DFT results

| Crystal | Space group | System | Method | Total energy per atom referenced to zero strain [meV/atom] | Uniaxial normal stress (compression negative) [GPa] |
|---|---|---|---|---|---|
| orthorhombic Pb2SSe | Pmm2 | +1% uniaxial strain along [010] | DFT-PBE | 0.921 | 1.054 |